DFT results

We ran LDA on MoP in P63/mmc (+2% biaxial strain in the (0001) plane) and found that its lowest optical phonon at the zone centre (negative if imaginary) is 179.0 cm⁻¹.
We ran rigid-ion Morse (force field) on Ca4Zr3O10 in I4/mmm, #139 and found that its lowest optical phonon at the zone centre (negative if imaginary) is -97.75 cm⁻¹.